Simulation summary

Calculations on the (011) facet of Ni₂GaSi₃ [C222₁] (spin-restricted) with DFT (r2SCAN) yield a vacuum work function of 4.7 eV.

With DFT (r2SCAN), we obtain for the (100) facet of Mo₆Ni₆C [Fd-3m] (spin-restricted) a vacuum work function of 4.6 eV.

Calculations on the (0001) facet of Re₃B₄ [P6₃/mmc] with DFT (r2SCAN) yield a vacuum work function of 4.5 eV.

With r2SCAN+D4, we obtain for the (0001) facet of Ta₂Sb₃S₄ [P-3m1] a vacuum work function of 6.0 eV.

Calculations on the (211) facet of Ni₂CuSi [Fm-3m] (spin-restricted) with DFT (r2SCAN) yield a vacuum work function of 4.7 eV.

With DFT (r2SCAN), we obtain for the (116) surface of VCr2 [I4/mmm] a vacuum work function of 4.0 eV.

Calculations on the (10-2) facet of CsW₂ReTe₃ [P2₁/m] with r2SCAN+rVV10 yield a vacuum work function of 3.0 eV.

Calculations on the (30-31) facet of CaRh₃Ga₂ [P6/mmm] with DFT (PBEsol) yield a vacuum work function of 4.2 eV.